DFT results

When orthorhombic VMnIrRh intermetallic (space group Pmmm) ((001) biaxial strain, ε = +1.5%) is calculated with DFT-LDA, the N(E) within ~0.2 eV of E_F is 0.864 states/eV per atom, the mean Fermi speed is 4.234 10⁵ m/s, the spin polarization P close to the Fermi level is -20.05 %, the largest atomic spin magnetic moment is 1.750 μ_B, the magneto-crystalline anisotropy energy per atom (positive values indicate an easy axis) is -0.112 meV atom⁻¹ and the magnetocrystalline anisotropy constant K (K > 0 for an easy axis) is -1.405 MJ/m³.
We ran rMS-RPBEl on orthorhombic BaHg2Bi4 intermetallic (space group Cmmm) (remark: doubtful) and found that its N(E) within ~0.2 eV of E_F is 0.460 states/eV per atom.
We ran r2SCAN meta-GGA on orthorhombic La2Rh2PdGa3 intermetallic (space group Amm2) and found that its N(E) within ~0.2 eV of E_F is 0.643 states/eV per atom.
When hexagonal PtMo2Se2Te4 (space group P-6m2) ((0001) biaxial strain, ε = +2%) is calculated with HSE06 hybrid DFT, the N(E) within ~0.2 eV of E_F is 0.233 states/eV per atom.
When cubic Ti3Pb intermetallic (space group Pm-3m) is calculated with v2-sregTM, the N(E) within ~0.2 eV of E_F is 1.474 states/eV per atom and the mean Fermi speed is 1.828 10⁵ m/s.
We ran r2SCAN meta-GGA on hexagonal Fe6GaGe (iron gallium germanide) (space group P-6m2) (ε_biax = -3% in the (0001) plane, all other strains zero) and found that its N(E) within ~0.2 eV of E_F is 0.531 states/eV per atom, its spin polarization P close to the Fermi level is -29.22 %, its largest atomic spin magnetic moment is 2.481 μ_B, its total energy per atom referenced to zero strain is 25.80 meV atom⁻¹ and its mean biaxial stress (tension positive) is -12.39 GPa.
We ran r2SCAN meta-GGA on tetragonal Ti3Co2Cu2 intermetallic (space group I4/mmm) (3 GPa) (remark: doubtful: two programs disagree under PBEsol) and found that its N(E) within ~0.2 eV of E_F is 0.682 states/eV per atom.
We ran SCAN on TaNbC2 (space group P-6m2) (at 20 GPa) and found that its N(E) within ~0.2 eV of E_F is 0.339 states/eV per atom and its mean Fermi speed is 4.985 10⁵ m/s.